Computed values

formula	space group	system	theory	remark	result
rutile-type TiO$_2$(110) slab with 1.7 HCl per nm² adsorbed on its originally bare surface	-	reaction HCl(g) → HCl(surface, split or whole), 1.15 nm² supercell	r2SCAN+rVV10	not checked against measurements; sensitive to the slab's thickness	mean reaction energy (from zero up to this coverage) -1.49 eV; mean reaction energy (from 0.9 per nm² up to this coverage) -1.44 eV
aqueous-phase scission of the gallium–phosphorus bond in GaCl$_2$(H$_2$O)-PH$_2$ (a molecular model for GaP) by H$_3$PO$_4$	-	3 added explicit waters, c(etchant) = 1 mol/L, via initial addition of the new group to the metal	B3LYP-D4/C-PCM	this method missed its lab check; the metal has fewer neighbors than in many solids, so may react far more easily than its film; the metal may hold too few waters; ωB97M-V's barriers on metals are below measured ones	Gibbs energy rise at 25 °C (between the two points that set ωB97M-V's barrier) 37.3 kJ/mol
clean Mo(110) compared with amorphous TiO$_2$ with an OH density of 4.1 nm⁻²	-	initial uptake of MoCl5 after the inhibitor butylphosphonic acid (100 Pa; a full layer wherever it stays), p$_{precursor}$ = 10 Pa	transition-state theory on r2SCAN+rVV10 (no better than guessing on published processes)	this method missed its lab check on sticking probabilities; first steps on ideal surfaces, not a film's selectivity; one patch of a glass that a learned potential made; the limits are for a further step that takes 1 s or no time; this approach missed its lab check on selectivity	lower limit of log10 of the uptake rate on Mo(110) over that on TiO2 (250 °C) -32.0; upper limit of log10 of the uptake rate on Mo(110) over that on TiO2 (250 °C) 5.6
bare Ru(0001)	-	reaction [C5HF6O2]* + RuO4 → [C5HF6O2]O2RuO2* at a full inhibitor layer of hexafluoroacetylacetone (enol) (bound by Hhfac → C5HO2F6* + ½ H2; 2.5 per nm²), 1.57 nm² cell	rev-vdW-DF2//r2SCAN+rVV10	not checked against measurements	transition-state energy (relative to the separated reactants) 0.79 eV; activation barrier (from the adsorbed state) 1.03 eV; reaction energy (from the separated reactants to the adsorbed products) -0.09 eV
the gas-phase ion-pair formation e⁻ + MoMeF4 → MoF4⁻ + CH3⁺ + e⁻	-	-	ωB97M-V//ωB97X-D3(BJ)	not checked against measurements	thermochemical threshold energy at 0 K 9.11 eV
Al(N(CH$_3$)$_2$)3Cl surface species on the (Al,Sc)-terminated Al$_3$Sc(111) facet	-	-	r2SCAN+rVV10//rev-vdW-DF2	the same calculation in rev-vdW-DF2 missed its lab check	formation energy (against Al(s), CH4(g), NH3(g), HCl(g) and H2(g)) 1.77 eV
free-standing (011) slab of polar orthorhombic (Pca21) ZrO$_2$ with 8 cation layers	-	polar axis ∥ c, 1 (O → 2 Cl)/38 Å² on each face, +/− faces defined by as-cut P	r2SCAN+rVV10	not checked against measurements; the film left that phase as it relaxed, and what it became depends on the search	effective coordination number in cation layer 7 (counted from the polarization's positive face) 6.8; effective coordination number in cation layer 8 (counted from the polarization's positive face) 5.8
AsF$_2$⁺ + Cl + 2e⁻ channel in electron ionization of gaseous AsF$_2$Cl	-	-	CCSD(T)//ωB97X-D3(BJ)	not checked against measurements	thermochemical threshold energy at 0 K 12.48 eV
pristine Cu(111)	-	reaction Si2Cl6 → Si2Cl5* + Cl* at a full inhibitor layer of butanethiol (bound by BuSH → C4H9S* + ½ H2; 6.1 per nm²), less one molecule per cell,, surface cell area 1.48 nm²	rev-vdW-DF2//r2SCAN+rVV10	not checked against measurements; the inhibitors move aside, over an unknown barrier	transition-state energy (relative to the separated reactants) 1.45 eV; activation barrier (from the adsorbed state) 1.99 eV; shift of the transition-state energy by the inhibitor (inhibited less uninhibited surface, each at its best site) 1.19 eV; reaction energy (from the separated reactants to the adsorbed products) 1.33 eV
InGaZnO$_4$ (space group R3m) doped with 3.1×10²¹ cm⁻³ Ge on 25% of the In sites	-	crystalline, separate Ga and Zn layers, periodic dopants (q = 0), undoped r2SCAN cell, w/o SOC	r2SCAN	not checked against measurements	Fermi level above the conduction band edge (undoped host with as many electrons in rigid bands) 1.979 eV; density of states at the Fermi level (undoped host with as many electrons in rigid bands) 3.4e+21 per eV per cm³
metallic silver	Fm$\bar{3}$m, cubic	pair of substitutional In and Rh atoms on the Ag sublattice, cell with 108 lattice sites, actual separation 4.13 Å, nominal site separation 4.11 Å, 4 mutual host neighbours	PBEsol on rescaled r2SCAN geometries	the same calculation in r2SCAN missed its lab check on indium's pairs in Cu and Ag; may not be converged with the k-mesh	binding energy (positive if they attract) -0.027 eV
ordered Hf$_{0.5}$Zr$_{0.5}$O$_2$	P2$_1$, monoclinic	hydrogen-for-oxygen substitution, ordered alloy, 2a site coordinated by 2 Zr, 1 Hf and 1 O at an average distance of 2.21 Å	HSE06	the carriers may be the host's own; a further charge may be stable; this method missed its lab check	highest stable charge 1 e; lowest stable charge -1 e
amorphous indium gallium oxide with an atomic In:Ga ratio of 3:1	-	O atom (bonded to 2 In and 1 Ga; to 3 In and 1 Ga without the defect; 2.97 Å from the defect) at interstitial H (charge -1; as H on metal; nearest metals In at 1.8 Å, In at 2.0 Å, Ga at 3.3 Å, Ga at 3.4 Å and Ga at 3.5 Å)	LAK on r2SCAN geometries	such values missed their lab check; a learned potential made the glass; usually not the lowest form at this charge; includes a lasting rearrangement of the glass; the sign means little, as η is near 1	quadrupole coupling C_Q of ¹⁷O 3.62 MHz
zinc-blende aluminium arsenide	F$\bar{4}$3m, cubic	silver interstitial defect	r2SCAN with HSE06 band edges	a lower state may be missing	zero phonon line (hole capture at charge 0) 1.91 eV; relaxation energy (hole capture at charge 0) 0.12 eV; emission width at 300 K (hole capture at charge 0) 0.19 eV
ScPdSi	Pnma, orthorhombic	after r2SCAN structural relaxation, unit cell with b < a < c	PBEsol + Boltzmann transport with a constant relaxation time	the same calculation in r2SCAN missed its lab check on Hall coefficients for a constant mean free path; so anisotropic that a polycrystal's value can lie far from the mean	ordinary weak-field Hall coefficient at 295 K (negative if electron-like) (field along a) 4.89 ×10⁻¹⁰ m³/C; ordinary weak-field Hall coefficient at 295 K (negative if electron-like) (field along b) 2.60 ×10⁻¹⁰ m³/C; ordinary weak-field Hall coefficient at 295 K (negative if electron-like) (field along c) 4.41 ×10⁻¹⁰ m³/C; ordinary weak-field Hall coefficient at 295 K (negative if electron-like) (averaged over directions) 3.97 ×10⁻¹⁰ m³/C
a 6-atom Ni cluster on monolayer h-BN	-	unreacted with the surface	HSE06+D3(BJ)//r2SCAN+rVV10	the same calculation in r2SCAN+rVV10 missed its lab check; the flat form isn't level	energy of the heaped or upright form less the flat-lying form -0.35 eV
gas-phase abstraction WH2Cp2 + CH3 → WHCp2 + CH4	-	-	r2SCAN-D4//ωB97X-D3(BJ)	the same calculation in ωB97M-V missed its lab check on transition metals' reaction enthalpies; strong spin-orbit coupling is left out	reaction enthalpy at 298 K -119.0 kJ/mol
amorphous In-Ga-Zn oxide (In:Ga:Zn = 1:1:2)	-	In atom (bonded to 6 O; 3.06 Å from the defect) at an O vacancy holding two H (charge 0; as two H on metals; the missing O was bonded to 2 In and 2 Zn; nearest metals Zn at 1.8 Å, In at 2.2 Å, In at 2.4 Å, Zn at 3.0 Å and Ga at 3.4 Å)	r2SCAN	such values missed their lab check, which had only other elements; a learned potential made the glass	quadrupole coupling C_Q of ¹¹⁵In 333 MHz; field-gradient asymmetry η 0.34
surface formed when 8.5 F atoms per nm² are added to clean Si(100) with p(2×2) dimer buckling	-	recoil ejection of F from the surface, F recoil perpendicular to and away from the surface, outermost site, 1 F–Si surface bond, cell area 1.18 nm², 0 K	r2SCAN molecular dynamics	this method missed its lab check on differences between elements' cohesive energies; from the kinematics of one elastic head-on hit from behind, so not a sputtering threshold	minimum He ion energy to give the threshold recoil 11.7 eV; minimum Ne ion energy to give the threshold recoil 6.71 eV; minimum Ar ion energy to give the threshold recoil 7.67 eV; minimum Kr ion energy to give the threshold recoil 11.1 eV; minimum Xe ion energy to give the threshold recoil 15.2 eV; minimum electron energy to give the threshold recoil 55.1 keV
bare TiN(100)	-	reaction RuCp2 → C10H9Ru* + H* (by C-H scission, with the H going to the surface's N; RuCp2 = bis(cyclopentadienyl)ruthenium) at a full inhibitor layer of acetic acid (bound by AcOH → C2H3O2* + ½ H2; 5.6 per nm²), 1.78 nm² cell	r2SCAN+rVV10	not checked against measurements; a higher saddle may lie on the way	transition-state energy (relative to the separated reactants) 3.12 eV; activation barrier (from the adsorbed state) 3.67 eV; shift of the transition-state energy by the inhibitor (inhibited less uninhibited surface, each at its best site) 2.88 eV
GaAs (space group F-43m) doped with 6.9×10²⁰ cm⁻³ O occupying 3.12% of the As sublattice	-	periodically repeated neutral dopants, lattice constants fixed at the undoped r2SCAN values, no SOC	TASK on r2SCAN geometries	not checked against measurements; its carriers are neither clearly free nor bound; the conduction band edge is ill-defined	shift on doping of the lowest level into which the conduction band edge splits -1.081 eV; spectral weight of the lowest level into which the conduction band edge splits 36 %; shift on doping of the second-lowest level into which the conduction band edge splits 0.205 eV; spectral weight of the second-lowest level into which the conduction band edge splits 50 %
a free-standing (001) film of 10 cation layers cut from rutile (P42/mnm) GeO2	-	bare	PBEsol on r2SCAN+rVV10 geometries	not checked against measurements	surface energy (mean of both faces) 2.15 J/m2; energy relative to the bulk rutile (P42/mnm) phase 521.8 meV per cation; magnitude of the difference between its faces' vacuum levels 0.01 eV
elementary step SiH$_3$SiH$_2$SiH$_2$* + * → SiH$_2$SiH$_2$* + SiH$_3$* on Si-terminated Mo$_3$Si(110)	-	-	harmonic transition-state theory on r2SCAN+rVV10//rev-vdW-DF2	the same calculation in rev-vdW-DF2 missed its lab check on barriers	log10 of the backward rate constant in s⁻¹ (300 °C, per site at unit coverages) 0.0
ZrO$_2$ (polar orthorhombic, No. 29) doped with Al on 6.25% of cation sites and F on 3.12% of anion sites	-	relaxed lattice parameters and positions (zero stress), one Zr$_{30}$Al$_2$O$_{62}$F$_2$ SQS, no configurational averaging	LDA	not checked against measurements	Hill bulk modulus 210 GPa; Hill shear modulus 93 GPa
anatase TiO2 with 1 La for Ti and 1 Sb for Ti in 8 formula units	-	lowest arrangement found, stress-free, space group P1, the ideal anatase cell's axes a ≤ b	PBEsol	not checked against measurements; includes local shifts around the defects	mean polar displacement of Ti along a 0.035 Å; mean polar displacement of Ti along b 0.003 Å; mean polar displacement of Ti along c 0.047 Å
gaseous GaMe2(NH3)	-	name: amminedimethylgallium	binary-encounter-Bethe (BEB) theory on Hartree-Fock orbitals with an ωB97M-V threshold	not checked against measurements	total electron-impact ionization cross section at 50 eV 12.5 Å²; total electron-impact ionization cross section at 70 eV 13.0 Å²; total electron-impact ionization cross section at 100 eV 12.5 Å²; total electron-impact ionization cross section at 200 eV 9.90 Å²; total electron-impact ionization cross section at 500 eV 5.93 Å²; total electron-impact ionization cross section at 1000 eV 3.67 Å²
self-localized holes in the peroxide configuration (q = +2) in an amorphous In-Ga-O network with 1 In to every 5 Ga	-	in the few-Å vicinity of a VBM O atom, initially threefold coordinated by Ga (1.84, 1.89, 1.95 Å)	HSE06 (relaxed in HSE06)	a learned potential made the glass; not checked against measurements, and a related check on crystals missed; one site in one model	effective correlation energy U -0.79 eV
the reaction NbCl* + H* → Nb* + HCl* on Si-terminated NbSi2(10-12)	-	-	optB88-vdW//rev-vdW-DF2	the same calculation in rev-vdW-DF2 missed its lab check	activation barrier from the separately adsorbed reactants 2.84 eV
4H-carborundum	-	oxygen-for-carbon substitution, 4H polytype, C(h) site, q = +1, S = 1/2, symmetry ~Cs	DD-PBE0 on HSE06 geometries	-	net spin on all the C atoms 0.21 electrons; net spin on all the O atoms 0.10 electrons; net spin on all the Si atoms 0.69 electrons
Nb$_2$B$_3$	Cmcm, orthorhombic	(101) single crystal, transport along [10$\bar{1}$], fully diffuse surface scattering (p = 0)	r2SCAN + a Boltzmann size-effect model	not checked against measurements; its bulk resistivity comes from a calculation that missed its lab check	thin-film resistivity at 295 K (5 nm thick) 17.9 μΩ cm; thin-film resistivity at 295 K (10 nm thick) 14.2 μΩ cm; thin-film resistivity at 295 K (20 nm thick) 12.2 μΩ cm
zirconium boride	P6/mmm, hexagonal	molybdenum impurity atoms dissolved, rich limits from the elemental reference phases or the onset of spontaneous vacancy formation, neglecting secondary compound phases	r2SCAN	this method missed its lab check; may not be converged with the cell's size; this route is in doubt	equilibrium activation energy of diffusion by Zr vacancies, from its most stable site (Zr-rich) 10.95 eV; equilibrium activation energy of diffusion by Zr vacancies, from its most stable site (B-rich) 7.75 eV
(Gd,Ce):Hf$_{0.5}$Zr$_{0.5}$O$_2$, tetragonal P42/nmc, 6.25% Gd plus 3.12% Ce cation-site substitution with compensating vacancies on 1.56% of O sites	-	relaxed lattice parameters and positions (zero stress), one Zr$_{15}$Hf$_{14}$Gd$_2$CeO$_{63}$ SQS, no configurational averaging	r2SCAN	the same calculation in r2SCAN+rVV10 missed its lab check	energy relative to the polar Pca21 phase 17.8 meV per formula unit